1. zinc-blende ZnO: MACE-MPA-0+D3(BJ) (machine-learned potential) shear modulus (Hill average) 39.72 GPa, Young's modulus (Hill average) 108.7 GPa, elastic constant C11 163.4 GPa, elastic constant C12 125.5 GPa, elastic constant C44 64.92 GPa [experimental value: ZnO (P63mc): shear modulus 47 GPa, Young's modulus 123 GPa (298 K, isotropic average from single-crystal elastic constants)]
2. BaGa2As2 in P21/c, -1.2% biaxial strain in the (001) plane: PBE energy relative to the unstrained cell 1.211 meV/atom, mean in-plane stress, positive in tension -0.596 GPa